First-principles data

According to DFT (PBEsol), perovskite BaZrO3 with 2 Gd for Ba and 1 Ba vacancy in 8 formula units (lowest arrangement found, stress-free, space group Pmm2, pseudocubic axes a ≤ b ≤ c, single domain at 0 K and fixed strain) (remark: not checked against measurements; the cell is polar, so this may be a frozen ferroelectric's response) has a permittivity between fields of ±1 MV/cm (along c) of 34.9, a polarization induced by 1 MV/cm (along c) of 3.00 μC/cm² and an energy density stored at 1 MV/cm (along c) of 1.49 J/cm³. At the DFT (PBEsol) level, perovskite BaTiO3:Nd,Al (4 Nd_Ba + 4 Al_Ti per 8 f.u.) (one SQS, stress-free, space group Cc, pseudocubic axes a ≤ b ≤ c, single domain at 0 K and fixed strain) (remark: the same calculation in r2SCAN+rVV10 missed its lab check) shows a permittivity between fields of ±1 MV/cm (along c) of 68.8, a polarization induced by 1 MV/cm (along c, in the stiffer sense) of 5.49 μC/cm², an energy density stored at 1 MV/cm (along c, in the stiffer sense) of 2.62 J/cm³, a polarization induced by 1 MV/cm (along c, in the softer sense) of 6.52 μC/cm² and an energy density stored at 1 MV/cm (along c, in the softer sense) of 3.22 J/cm³. According to r2SCAN+rVV10 with PBEsol's Born charges and ε∞, a (110) superlattice of perovskite BaTiO3 and BaZrO3 (3 and 1 cation planes in turn, stress-free, space group Pmm2, pseudocubic axes a ≤ b, single domain at 0 K and fixed strain) (remark: this method missed its lab check; the cell is polar, so this may be a frozen ferroelectric's response) has a permittivity between fields of ±1 MV/cm (normal to the layers) of 122, a polarization induced by 1 MV/cm (normal to the layers) of 10.75 μC/cm² and an energy density stored at 1 MV/cm (normal to the layers) of 4.92 J/cm³. According to DFT (LDA), anatase-phase TiO2 in which 4 Zn and 8 Sb replace Ti atoms in a cell of 12 formula units (most stable configuration found, fully relaxed cell, monoclinic Cm, parent anatase axes with a ≤ b, monodomain, constant strain, T = 0 K) (remark: the same calculation in r2SCAN+rVV10 missed its lab check; the gap is narrow, which makes responses unsure) has a permittivity between fields of ±1 MV/cm (along b) of 11.5, a polarization induced by 1 MV/cm (along b) of 0.93 μC/cm² and an energy density stored at 1 MV/cm (along b) of 0.46 J/cm³. According to DFT (PBEsol), Y/V co-substituted anatase TiO2 with 1 Y and 1 V on the Ti sublattice per 16 f.u. (lowest-energy configuration found, relaxed to zero stress, space group P1, parent anatase axes with a ≤ b, single domain at 0 K and constant strain) (remark: the same calculation in r2SCAN+rVV10 missed its lab check; seems to include a switch that may be irreversible; the cell is polar, so this may be a frozen ferroelectric's response) has a permittivity between fields of ±1 MV/cm (along b) of 84.2, a polarization induced by 1 MV/cm (along b, in the stiffer sense) of 4.61 μC/cm², an energy density stored at 1 MV/cm (along b, in the stiffer sense) of 2.26 J/cm³, a polarization induced by 1 MV/cm (along b, in the softer sense) of 10.11 μC/cm² and an energy density stored at 1 MV/cm (along b, in the softer sense) of 2.73 J/cm³. According to DFT (PBEsol), SrZrO3 (perovskite, 8 f.u. cell, 2 Hf in place of Zr) (one special quasirandom structure, stress-free geometry, space group P21/m, pseudocubic a ≤ b ≤ c, mechanically clamped single domain at 0 K) (remark: not checked against measurements) has a permittivity between fields of ±1 MV/cm (along a) of 37.3, a polarization induced by 1 MV/cm (along a) of 3.22 μC/cm² and an energy density stored at 1 MV/cm (along a) of 1.61 J/cm³. At the r2SCAN+rVV10 with PBEsol's Born charges and ε∞ level, perovskite SrHfO3 with 1 In and 1 Nb both substituting for Hf per 8 formula units (lowest-energy arrangement found, stress-free relaxation, SG P-1, pseudocubic axes chosen so a ≤ b ≤ c, single domain at 0 K with strain fixed) (remark: not checked against measurements) shows a permittivity between fields of ±1 MV/cm (along a) of 34.6, a polarization induced by 1 MV/cm (along a) of 2.98 μC/cm² and an energy density stored at 1 MV/cm (along a) of 1.48 J/cm³. According to DFT (PBEsol), perovskite BaZrO3 with 1 Zn and 2 Nb both substituting for Zr per 8 formula units (lowest-energy arrangement found, stress-free relaxation, SG P4/m, pseudocubic axes chosen so a ≤ b ≤ c, single domain at 0 K with strain fixed) (remark: not checked against measurements) has a permittivity between fields of ±1 MV/cm (along c) of 77.7, a polarization induced by 1 MV/cm (along c) of 6.79 μC/cm² and an energy density stored at 1 MV/cm (along c) of 3.21 J/cm³.